DFT results

With r2SCAN, we obtain for interfacial O in the Ru(0001)/Ti(0001) coincidence cell (lowest-energy site, 1 solute per 1.01 nm², 16:13 coincidence of surface cells, 13.9° rotation, Ti strained 2.2% and 2.2%) (remark: an idealized interface, with no sites tried inside the Ti; a lower structure may exist) a shortest O-Ti distance from the solute of 1.90 Å and a Voronoi volume of the O solute of 11.0 Å³. Calculations on the gas-phase dissociative ionization e⁻ + AlMe2(OAc) → AlMe(OAc)⁺ + CH3 + 2 e⁻ with r2SCAN-D4//ωB97X-D3(BJ) (remark: not checked against measurements) yield a thermochemical threshold energy at 0 K of 9.50 eV. With r2SCAN+rVV10, we obtain for Cu_6 on Si(111):CH<sub>3</sub>, one CH<sub>3</sub> per outermost Si atom (before reaction with the surface) (remark: this method missed its lab check) an energy of the heaped or upright form less the flat-lying form of -0.28 eV. Calculations on the Σ9 (771)/(-5-57)[1-10] asymmetric tilt grain boundary in fcc Au with PBEsol (remark: not checked against measurements; a lower structure may exist; may depend on the cell's size) yield a work of separation of 1.83 J/m². Calculations on SiH<sub>2</sub>Cl adspecies on the Si termination of tetragonal MoSi<sub>2</sub>(112) with r2SCAN+rVV10//rev-vdW-DF2 (remark: the same calculation in rev-vdW-DF2 missed its lab check; some starts fell apart, so it may be short-lived) yield a formation energy (against SiH4(g), HCl(g) and H2(g)) of -1.76 eV. Calculations on the point defect Ge<sub>Al</sub> in nickel monoaluminide in Pm-3m with PBEsol on r2SCAN geometries (remark: not checked against measurements) yield a solution energy (against bulk Ge and bulk Al) of 0.87 eV. Calculations on H interstitial at the (111) CTB in aluminum in Fm-3m (vs. its ground-state site in the bulk crystal) with PBEsol on rescaled r2SCAN geometries (VASP) (remark: not checked against measurements) yield a site energy (0.5 Å from the fault's middle, beside 3 Al) of -0.044 eV. With r2SCAN, we obtain for the point defect V<sub>Y</sub> in C-type yttrium(III) oxide (charge state -3, at the Y site with 6 O neighbors at 2.28 Å) (remark: such values missed their lab check, which had only other elements) an initial-state Y 3d binding-energy shift from the perfect crystal (mean over 6 atoms 3.5 Å from the defect's centre) of -1.02 eV and an initial-state Y 3d binding-energy shift from the perfect crystal (mean over 4 atoms 4.0 Å from the defect's centre) of -0.86 eV. Calculations on the formation of the SnH⁺/F⁻ ion pair in electron collisions with free SnHF molecules with B2GP-PLYP-D3(BJ)//ωB97X-D3(BJ) (remark: not checked against measurements) yield a thermochemical threshold energy at 0 K of 8.82 eV. With RPBE//rev-vdW-DF2, we obtain for TiBr<sub>4</sub>* dissociation into TiBr<sub>3</sub>* and Br* on Si-terminated C54 TiSi<sub>2</sub>(111) with 8.8 Si adatoms per nm² (simulation cell of 1.36 nm² in the surface plane) (remark: the reactant is unbound in this method, so this means little) an activation barrier from the adsorbed reactant of 0.43 eV. Calculations on the point defect Cr<sub>B</sub> in c-boron phosphide (+1 charge state with 2 unpaired e⁻) with PBEsol (remark: from a small supercell, whose images affect the defect strongly) yield an on-site force constant of Cr (in any direction) of 18.8 eV/Å². With LAK, we obtain for PtTaTe<sub>5</sub> in Cmcm (r²SCAN geometry, a < b < c setting) (remark: without dispersion, so weakly bound layers or chains may lie too far apart) a product ρλ of resistivity and mean free path (constant mean free path, along a) of 23.5 ×10⁻¹⁶ Ω m², a product ρλ of resistivity and mean free path (constant mean free path, along b) of 523 ×10⁻¹⁶ Ω m², a product ρλ of resistivity and mean free path (constant mean free path, along c) of 36.0 ×10⁻¹⁶ Ω m² and a product ρλ of resistivity and mean free path (constant mean free path, from the conductivity's mean over directions) of 41.5 ×10⁻¹⁶ Ω m². Calculations on the point defect Au<sub>C</sub> in beta-silicon carbide (under the most favourable growth conditions for the dopant, Δμ_Au = -0.02 eV and Δμ_C = -0.59 eV relative to the elemental phases) with r2SCAN with HSE06 band edges (remark: not converged with the cell's size; an unsure finite-size correction; not checked against measurements) yield a formation energy with Fermi level at valence band top (charge +3) of 1.44 eV. Calculations on an H atom (of a hydroxyl; nearest O at 0.980 and 1.87 Å; its O has Zn at 2.08 Å (which has 5 O), In at 2.24 Å (5 O), Zn at 2.26 Å (5 O)) at interstitial H (charge -1; as a hydroxyl; nearest metals Zn at 2.5 Å, Zn at 2.6 Å, In at 2.6 Å, In at 2.6 Å and In at 2.8 Å) in amorphous indium-zinc oxide (2:1 In:Zn) with r2SCAN (remark: such values missed their lab check, which had only other elements; a learned potential made the glass; it may ionize in a larger cell; metals trap two of the electrons, and in HSE06 such forms are almost never as stable as charge +1; includes a lasting rearrangement of the glass) yield a quadrupole coupling C_Q of ²H of 0.248 MHz and a field-gradient asymmetry η of 0.05. Calculations on the aqueous conversion of [Ge(H2PO4)(OH)3(H2O)] (trigonal bipyramidal, singlet, ligand bound by 1 phosphoryl O, protonated at phosphoryl O ×2) to [Ge(H2PO4)(OH)3] (tetrahedral, singlet, ligand bound by 1 phosphoryl O, protonated at phosphoryl O ×2) (balanced by liquid water; ligand, in any protonation state: phosphate) with LC-ωPBE-D3(BJ)/SMD//B3LYP-D4 with no outer waters (remark: not checked against measurements) yield a standard Gibbs energy change at 25 °C of -6.2 kJ/mol. Calculations on Ni2ZrAl in Fm-3m (r2SCAN structure) with r2SCAN + Boltzmann transport with a constant mean free path (remark: this method missed its lab check; the lattice has imaginary phonons at 295 K in one or more functionals; the bands' parts of the mean Hall coefficient nearly cancel, so unequal scattering could change even its sign) yield an apparent carrier density from the size of the mean Hall coefficient at 295 K of 106 ×10²² cm⁻³ and a Hall mobility at 295 K per nm of mean free path of 0.0619 cm²/(V s).